When Tl2Cd27Be6S35 (space group P1) is calculated with r2SCANh, the magnetic moment per atom is 0.00 μB/atom. When Mo1 Na2 O6 Th1 (space group Pna2_1, No. 33) is calculated with r²SCAN, the ρ is 5.12 g/cm^3, the E_compound − E_competing phases is 141 meV per atom and the E_coh is 5.75 eV per atom. We ran r2SCAN+rVV10 on the (0001) surface of InHf3S6 (space group R-3) and found that its surface energy is 0.14 J/m^2. When As4 Ni5 Te2 (space group P-3m1, No. 164) is calculated with r²SCAN, the heat of formation is -0.27 eV per atom.